Formula	Symmetry	System	Method	Remark	Result	lab value
ZrAgAl (001)	Cmcm	10.8 Å slab	HSE06	-	near-Fermi-level density of states (DOS, window half-width ≈ 0.2 eV) 0.428 states/eV per atom	-
Ag4Sn	I4/m	-	rev-vdW-DF2	-	near-Fermi-level density of states (DOS, window half-width ≈ 0.2 eV) 0.274 states/eV per atom	-
Fe2Co2PtNi (10-10)	P-3m1	14.0 Å slab	BEEF-vdW	-	near-Fermi-level density of states (DOS, window half-width ≈ 0.2 eV) 0.739 states/eV per atom; spin polarization ratio near the Fermi energy -59.43 %; largest local magnetic moment (spin contribution) 2.946 Bohr magnetons	-
half-Heusler YbPtSb (110)	-	4.6 Å slab	SOGGA	-	WF 3.34 eV	-
PtSeTe	C2/m	substitutional gallium on the platinum site (next to 6 Se), 1 out of 12	optB88-vdW	-	near-Fermi-level density of states (DOS, window half-width ≈ 0.4 eV) 0.288 states/eV per atom	-
Ta2Cr3Mn	Cmmm	-	mBEEF	doubtful: it includes the strain energy of another functional's geometry	ΔEf 0.24 eV per atom	-
BaPt3Ni2	P6/mmm	neutral Pt-on-Ni antisite, 36-atom cell	r2SCAN	-	avg. 1NN radial relaxation around the defect (+ outward, − inward) 0.076 Å; greatest distance moved by any host atom 0.080 Å	-
Ca3Zn2As4	C2/m	-	r2SCAN	-	cell volume per atom 22.2 Å3/atom	-
CaGa2Al2 (100)	P4/nmm	4.3 Å slab	PBEsol	-	surface energy γ 0.89 J/m2	-
Ni4Cu3Al7	Amm2	Cd substituting for Cu (site 2 of 3), 8.33% Cd	r2SCAN	-	cell parameter a 2.923 Å; b 4.111 Å; unit cell dimension c 28.84 Å; average nearest-neighbor distance at the 14-coordinate dopant site 2.768 Å; change in cell volume per atom 1.533 %	-
Ag2AlBO4	I-4	substitutional lead on the aluminum site, 1 out of 4	PBEsol	doubtful: the moment doesn't fit the electron count, so bands are partly filled on this k-mesh	total magnetic moment per cell 0.783 Bohr magnetons; largest local magnetic moment (spin contribution) 0.087 Bohr magnetons	-
GdFeO3-type LaTiO3	-	substitutional scandium on the lanthanum site, 1 out of 8	PBEsol	-	substitutional energy 1.36 eV	-
ordered Rb0.5K0.5Cl (110)	Fm-3m	10.8 Å slab	HSE06	-	E_vac − E_CBM 0.98 eV	-
BaPdAs	P-6m2	-	PBEsol	-	near-Fermi-level density of states (DOS, window half-width ≈ 0.2 eV) 0.664 states/eV per atom; Fermi-surface average of vF 4.257 10⁵ m/s	-
TiNbCN	P4mm	neutral vacancy on the niobium sublattice (next to 1 C and 5 N), 32-atom supercell, elemental reference states	PBEsol	-	E_form 2.99 eV	-
CdF2 (110)	P4_2/mnm	18.1 Å slab	BEEF-vdW	-	E_vac − E_CBM 5.63 eV	CdF2 (fluorite, Fm-3m): electron affinity = 4 eV (single crystal, photoemission yield)